cubic CaF2 (space group Fm-3m, no. 225), Ca-site vacancy (V(Ca)), N↑ − N↓ equivalent to 1 μB at q = +1 and 0 μB at q = 0 | DD-r2SCAN | transition level ε(+/0) measured from the VBM 3.17 eV | transition level ε(+/0) measured down from the CBM 9.59 eV
hexagonal La2O3 (space group P-3m1), vanadium (V, which isn't a vacancy) on La's site, net spin 2 μB at charge 0 and 3 μB at charge -1 | DFT-r2SCAN (remark: this method missed its lab check) | transition level ε(0/-) measured from the VBM 3.70 eV | transition level ε(0/-) measured down from the CBM 0.53 eV
ceria (CeO2) (space group Fm-3m), Pt on Ce's site | DFT-HSE06 (remark: spin-orbit coupling matters here, and is left out; less sure for a partly filled d or f shell; r2SCAN misplaces the host's 4f levels; the host's gap may be too narrow) | transition level ε(2+/0) measured from the VBM 1.56 eV | transition level ε(2+/0) measured down from the CBM 2.06 eV | transition level ε(0/2-) measured from the VBM 2.00 eV | transition level ε(0/2-) measured down from the CBM 1.63 eV
orthorhombic Si2CN4 (space group Aea2, no. 41), vanadium on the C site | r2SCAN with HSE06 band edges (remark: less sure for a partly filled d or f shell; the host's gap may be too narrow; this method missed its lab check) | transition level ε(+/0) measured from the VBM 2.48 eV | transition level ε(+/0) measured down from the CBM 3.29 eV | transition level ε(0/-) measured from the VBM 3.78 eV | transition level ε(0/-) measured down from the CBM 1.99 eV | transition level ε(-/2-) measured from the VBM 4.05 eV | transition level ε(-/2-) measured down from the CBM 1.72 eV